crystal, system, theory, "mean Zr charge state from Bader partitioning, positive for electron loss [e]", "mean O charge state from Bader partitioning, positive for electron loss [e]", "mean C charge state from Bader partitioning, positive for electron loss [e]"
"O-deficient, C-doped monoclinic ZrO2 (P21/c), 1.56% of anion sites holding C and 1.56% of O sites empty for charge neutrality", "Zr32CO62 supercell, zero stress", r2SCAN+rVV10, 2.66, -1.34, -1.91